Simulation summary

clean α-Al2O3(0001) surface, ordered monolayer of the phosphonic acid C4H11O3P (R-PO(OH)2 → RPO3H* + H*, R = butyl, H* on a surface anion), molecular coverage 2.56 nm⁻², 1 per periodic cell by r2SCAN+rVV10 on rev-vdW-DF2 geometries (remark: this kind of calculation missed its lab check; such changes were mostly too negative; protons moved, so the layer isn't quite the equation's product; includes a rearrangement of the surface) => WF shift vs. uncoated substrate (flat-band vacuum-level step) -0.38 eV
Si, iridium substitutional (IrSi), charge 0, spin 1/2, about C3v symmetry, nucleus: Si with 1 Ir at 2.34 Å and 3 Si at 2.35 Å, 2.34 Å from the atom with the most spin by PBEsol on HSE06 geometries => local spin population from Voronoi analysis 0.139 electrons
the gas-phase ligand exchange TiF4 + SiH2I2 → TiF3I + SiH2FI by ωB97M-V//ωB97X-D3(BJ) => Eckart tunneling correction factor for the highest transition state at 100 °C 1, Eckart tunneling correction factor for the highest transition state at 200 °C 1, Eckart tunneling correction factor for the highest transition state at 300 °C 1, Eckart tunneling correction factor for the highest transition state at 400 °C 1
the aqueous equilibrium [Co(H2O)6]²⁺ + SO3²⁻ ⇌ [Co(SO3)(H2O)5] + H2O, ligand, in any protonation state: sulfite by PBE0-D3(BJ)/SMD//B3LYP-D4 with 12 explicit outer waters (remark: the same calculation in ωB97M-V/SMD missed its lab check; the method's mean absolute error on like measurements is 2.2 log units) => log₁₀ K_bind (25 °C) 7.5
wet-etch step in which aqueous NH2O⁻ breaks the Si-O bond of the SiO2 cluster model Si(OSiH3)2F-OSiH3, explicit solvation by 3 further H2O, 1 mol dm⁻³ etchant, by an associative mechanism by LC-ωPBE-D3(BJ)/SMD//B3LYP-D4 (remark: this method missed its lab check) => Gibbs energy ΔG of the post-reactive complex relative to the reactants at infinite separation (25 °C) -25.3 kJ/mol
melt-quenched amorphous InGaZnO4 (quench rate 3 K/ps), O atom (bonded to 1 In, 1 Ga and 1 Zn at 1.87 to 2.12 Å), quenched, defect-free, sample ID 5 by r2SCAN with semicore states (remark: such values missed their lab check; a learned potential made the glass) => ¹⁷O quadrupolar coupling constant C_Q 4.19 MHz
cubic BAs (F-43m), phosphorus on the boron site (PB), N_defect = 1E+20 cm-3, zero defect charge by PBEsol (partly with r2SCAN force constants) + T-matrix and Boltzmann transport (remark: the same calculation in r2SCAN missed its lab check; rough, as its electronic state depends on the k-points; the force constants are rough) => lattice thermal conductivity reduction at room temperature 92 %, defect-induced thermal resistivity at room temperature 8.9 m K/kW
clean Mo(110), surface Mo atom (bonded to 10 Mo, and to P of the adsorbate; level with the adsorbate-free surface's top heavy atom; one of 2 alike) beside reacted PCl3 (split into P (on Mo) and 3 × Cl (on Mo)), coverage 0.89 × 10¹⁴ cm⁻² by PBEsol ΔSCF on r2SCAN+rVV10 geometries (remark: its lab check passed, but had no case like this; other products may be lower) => Fermi-referenced Mo 3d5/2 XPS binding energy calibrated to a single measured peak 227.68 eV, ΔE_B(Mo 3d5/2) relative to the substrate line -0.21 eV